Computed values

crystal	symmetry	system	functional	remark	result
Zr<sub>5</sub>GeSb<sub>3</sub>	P6<sub>3</sub>/mcm	at the r2SCAN equilibrium geometry	r²SCAN + Boltzmann transport with a constant relaxation time	this method missed its lab check on Hall coefficients for a constant mean free path	ordinary weak-field Hall coefficient at 295 K (negative if electron-like) (field along a) -23.4 ×10⁻¹⁰ m³/C; ordinary weak-field Hall coefficient at 295 K (negative if electron-like) (field along c) -9.47 ×10⁻¹⁰ m³/C; ordinary weak-field Hall coefficient at 295 K (negative if electron-like) (averaged over directions) -18.8 ×10⁻¹⁰ m³/C
CsCl-type LaAg	Pm-3m	r2SCAN structure	HSE06 + Boltzmann transport with a constant mean free path	the same calculation in r2SCAN missed its lab check; the lattice has imaginary phonons at 295 K in one or more functionals	ordinary weak-field Hall coefficient at 295 K (negative if electron-like) 1.70 ×10⁻¹⁰ m³/C
Ni<sub>4</sub>CaB	P6/mmm	at the r2SCAN equilibrium geometry	HSE06 + Boltzmann transport with a constant relaxation time	the same calculation in r2SCAN missed its lab check on Hall coefficients for a constant mean free path	ordinary weak-field Hall coefficient at 295 K (negative if electron-like) (field along a) -2.87 ×10⁻¹⁰ m³/C; ordinary weak-field Hall coefficient at 295 K (negative if electron-like) (field along c) 1.13 ×10⁻¹⁰ m³/C; ordinary weak-field Hall coefficient at 295 K (negative if electron-like) (averaged over directions) -1.54 ×10⁻¹⁰ m³/C
L12 lanthanum tristannide	Pm-3m	at the r2SCAN equilibrium geometry	r²SCAN + Boltzmann transport with a constant relaxation time	this method missed its lab check on Hall coefficients for a constant mean free path	ordinary weak-field Hall coefficient at 295 K (negative if electron-like) -0.585 ×10⁻¹⁰ m³/C